Calculated properties

Q: What does r2SCAN meta-GGA give for a-InGaZnO₄ (cooled at 270 K/ps) with interstitial H (mean over sites, Fermi level at the conduction band minimum, against ½H2) (remark: a learned potential made the glass; not checked against measurements; some of its traps are shallow in r2SCAN, and may ionise in a larger cell)?
A: The energy of formation for charge state -1 is 0.60 eV.

Task: estimate the r2SCAN+rVV10 result for a single adatom of Mo on Cu(111) with one quarter of its top-layer sites taken by Mg (remark: not checked against measurements; the added element's arrangement is assumed).
Answer: lowest-barrier direction's hop activation energy 0.616 eV and surface exchange barrier 1.120 eV

Task: estimate the a mean-field microkinetic model on optB88-vdW//rev-vdW-DF2 (worse than guessing on published processes) result for molybdenum thermal ALD on Mo(110), precursor Mo(PF₃)₆, second reactant O₃, third reactant H₂ (doses: 10 Pa for 2 s then 100 Pa for 10 s then 100 Pa for 10 s, with 5 s purges) (remark: this model missed its lab check; saturation is unsure, as dense layers rebuild the surface; no growth of Mo, with solid MoO2 favoured; that may be false, as this functional puts deposition too far uphill).
Answer: net GPC (Mo, 100 °C) 0.00 atoms/nm², net GPC (Mo, 200 °C) 0.00 atoms/nm², net GPC (Mo, 300 °C) 0.00 atoms/nm² and net GPC (Mo, 400 °C) 0.00 atoms/nm²

Q: What does harmonic transition-state theory on rev-vdW-DF2 give for the reaction O2* → 2 O* on Ru(0001) precovered with 1.3 chd per nm² (1.59 nm² cell, chd: 1,3-cyclohexadiene) (remark: this method missed its lab check on clean surfaces' barriers; the search may have missed a lower arrangement of the layer; the saddle is mainly another motion than the bond's breaking)?
A: The base-10 logarithm of the per-site reverse rate constant in s⁻¹ at 300 °C and unit coverages is -19.3.

Q: What does ωB97X-D3(BJ) give for gaseous Zr(N(CH3)2)F3?
A: The permanent electric dipole moment (μ) is 3.06 D.

Task: estimate the r2SCAN+rVV10 result for a shorted capacitor of polar (Pca21) Hf0.5Zr0.5O2 (001) between Ti-ended TiN(111) electrodes (8 cation planes thick, ordered alloy, rock-salt TiN strained to fit the film, abrupt single-domain model, polarization counted from cubic fluorite, with Ti in place of all the outermost cations at its top interface, polarized away from the top interface) (remark: not checked against measurements; the film became distorted at an interface).
Answer: zero-field surface-normal polarization of the local structure at mid-thickness (cubic fluorite taken as P = 0) 45.1 μC cm⁻², mid-film electric displacement 43.0 μC cm⁻², out-of-plane strain at the film centre with respect to bulk constrained to the same in-plane lattice 0.3 % and mean cation–anion relative polar displacement along the plane normal in the bulk 0.29 Å

Task: estimate the B2GP-PLYP-D3(BJ)//ωB97X-D3(BJ) result for the gas-phase dissociative ionization e⁻ + Ga(OiPr)2 → Ga(OiPr)⁺ + OiPr + 2 e⁻ (remark: not checked against measurements).
Answer: thermodynamic threshold energy at 0 K 10.55 eV

Task: estimate the B2GP-PLYP-D3(BJ)//ωB97X-D3(BJ) result for the gas-phase ion-pair formation e⁻ + Ta(NtBu)H2 → Ta(NtBu)H⁺ + H⁻ + e⁻ (remark: not checked against measurements).
Answer: thermodynamic threshold energy at 0 K 9.17 eV

Task: estimate the r2SCAN meta-GGA result for an O atom (bonded to 1 In, 2 Ga and 1 Zn; 2.53 Å from the defect) at interstitial H (charge +1; as a hydroxyl; nearest metals Zn at 2.4 Å, In at 2.5 Å, Ga at 2.5 Å, Ga at 2.5 Å and Zn at 2.6 Å) in amorphous indium gallium zinc oxide with an atomic ratio of In:Ga:Zn = 2:1:2 (remark: not checked against measurements; a learned potential made the glass; without the cell's charged background, about 0.2 eV higher per unit of positive charge; with the core hole its sign may differ).
Answer: initial-state O 1s core-level binding energy shift relative to the O average in the defect-free film 0.23 eV and ΔEB(O 1s, initial state) with respect to the same site in the defect-free cell 0.04 eV

Task: estimate the detailed balance with unit sticking on RPBE//rev-vdW-DF2 result for AlFI2 adsorbed on Al-terminated γ-TiAl(110) (remark: the same calculation in rev-vdW-DF2 missed its lab check on binding energies; some starts fell apart, so it may be short-lived).
Answer: log10 of the desorption rate constant in s⁻¹ at 200 °C 2.2, log10 of the desorption rate constant in s⁻¹ at 300 °C 4.9 and log10 of the desorption rate constant in s⁻¹ at 400 °C 6.7

Task: estimate the rev-vdW-DF2 result for the band of the O-H stretch of weakly hydrogen-bonded OH bonded to Si (one mode per cell) at the reacting site after the step O-H* + Si2Cl6 → O-Si(SiCl3)Cl2* + HCl (SiCl3 = trichlorosilyl) on amorphous SiO₂ surface with 4.1 OH groups per nm² (1.5 nm² cell) (remark: not checked against measurements; one small patch, and a learned potential made the glass; the product may have lower forms).
Answer: IR intensity per cell from the dynamic dipole normal to the surface 26 km/mol

Task: estimate the DD-RSH-CAM result for Se-site Sn in sphalerite zinc monoselenide.
Answer: photoluminescence linewidth at 300 K for recombination of a conduction-band electron with the defect in charge state +1 0.41 eV